{"formula": "CuMnGaS3", "sg": "P1", "case": "spins up-up-down-down", "xc": "HSE06", "calculated E_g [eV]": 1.8}
{"formula": "MnNb2S4Se2", "sg": "P3m1", "case": "spins ferromagnetic", "xc": "rVV10", "lattice parameter along the a axis [angstrom]": 3.384, "unit cell dimension c [angstrom]": 18.81, "theoretical density [g/cm^3]": 4.692, "average nearest-neighbor distance [angstrom]": 2.499}
{"formula": "Pd8Zn2Sb", "sg": "C2/m", "xc": "WC", "remark": "doubtful: it includes the strain energy of another functional's geometry", "formation enthalpy [eV atom⁻¹]": -0.4}
{"formula": "Nb2PtAl3", "sg": "R-3m", "xc": "r²SCAN", "formation enthalpy [eV atom⁻¹]": -0.7}
{"formula": "CsInMo2O8", "sg": "P-3m1", "xc": "r2SCAN-L", "calculated E_g [eV]": 4.4}
{"formula": "VCl3", "sg": "C2/m", "xc": "rVV10", "formation enthalpy [eV atom⁻¹]": -1.5, "observed": "VCl3 (R-3): formation enthalpy = -1.505 eV/atom (298 K)"}
{"formula": "MgCd4S3Te2", "sg": "R3m", "case": "+1.5% uniaxial strain along [0001]", "xc": "HSE06", "volume [A^3/atom]": 29}
{"formula": "Ti7Mo6", "sg": "R-3m", "case": "+1.5% biaxial strain in the (0001) plane", "xc": "PBEsol", "volume [A^3/atom]": 17}
{"formula": "CeNF", "sg": "R-3m", "xc": "r²SCAN", "hole effective mass (harmonic mean over directions) [m₀]": 1.472}
{"formula": "TiTaPt2AlCu3", "sg": "Pmm2", "case": "-2% biaxial strain in the (001) plane", "xc": "r²SCAN", "average DOS within approximately ±0.2 eV of the Fermi level [states/eV per atom]": 0.592, "strain energy per atom [meV/atom]": 5.440, "average in-plane normal stress (+ tensile, − compressive) [GPa]": -3.088}
{"formula": "In6NSb2PAs2", "sg": "Cm", "xc": "r2SCAN+SOC", "calculated E_g [eV]": 0.0}
{"formula": "CuNbO3", "sg": "P2_1/c", "case": "+2% biaxial strain in the (001) plane", "xc": "PBEsol", "median photon energy hν for optical transitions [eV]": 3.136, "strain energy per atom [meV/atom]": 6.216, "average in-plane normal stress (+ tensile, − compressive) [GPa]": 4.720}
{"formula": "GaAl3BAs5", "sg": "R3m", "case": "R3m order with 21% unlike pairs", "xc": "GFN1-xTB (tight binding)", "remark": "doubtful: it includes the strain energy of another functional's geometry", "configurational energy relative to the ordered R3m structure containing 14% unlike pairs [meV/atom]": -6.418}
{"formula": "Na2Al2As3", "sg": "P2_1/c", "case": "+2.4% biaxial strain in the (010) plane", "xc": "HISS", "calculated E_g [eV]": 2.1}
{"formula": "YGa3", "sg": "I4/mmm", "xc": "PBEsol", "average DOS within approximately ±0.4 eV of the Fermi level [states/eV per atom]": 0.489}
{"formula": "Mo3W3Si2", "sg": "R32", "case": "+2% biaxial strain in the (0001) plane, other dimensions held", "xc": "HSE06", "average DOS within approximately ±0.2 eV of the Fermi level [states/eV per atom]": 0.350, "strain energy per atom [meV/atom]": 23.25, "average in-plane normal stress (+ tensile, − compressive) [GPa]": 12.16}
{"formula": "CrGaB2O6", "sg": "R-3", "xc": "WC", "magnetic moment per atom [Bohr magnetons per atom]": 0.3}
{"formula": "CaLaFe4Ge4", "sg": "P4/mmm", "xc": "MACE-MPA-0 (machine-learned potential)", "remark": "doubtful: it relaxed to a cell whose proportions differ from the given one's by over 8%", "volume [A^3/atom]": 17}
{"formula": "SnGe11Si2", "sg": "R3m", "case": "at 4 GPa", "xc": "GW (G₀W₀@HSE06)", "remark": "doubtful", "calculated E_g [eV]": 0.5}
{"formula": "Ni6Cu2Zn", "sg": "Fmmm", "xc": "r²SCAN", "theoretical density [g/cm^3]": 9.185, "average nearest-neighbor distance [angstrom]": 2.443, "lattice parameter along the a axis [angstrom]": 3.527, "cell length b [angstrom]": 10.56, "unit cell dimension c [angstrom]": 10.57, "avg. NN distance at the Ni site (12 neighbors) [angstrom]": 2.481}
{"formula": "Cr3Si-type Mo3Al", "xc": "LDA", "average DOS within approximately ±0.2 eV of the Fermi level [states/eV per atom]": 0.459}
{"formula": "CaYPd4Si2P2", "sg": "P4mm", "case": "+2% uniaxial strain along [110]", "xc": "PET-OMat-S (machine-learned potential)", "strain energy per atom [meV/atom]": 1.585, "uniaxial stress σ (positive in tension) [GPa]": 1.387}
{"formula": "SrRuSn3", "sg": "I4mm", "xc": "optB88-vdW", "average DOS within approximately ±0.2 eV of the Fermi level [states/eV per atom]": 0.722}
{"formula": "BaTiSe3", "sg": "P3m1", "xc": "PBEsol", "remark": "without LO-TO splitting", "maximum zone-center phonon frequency (no LO-TO splitting) [cm⁻¹]": 295}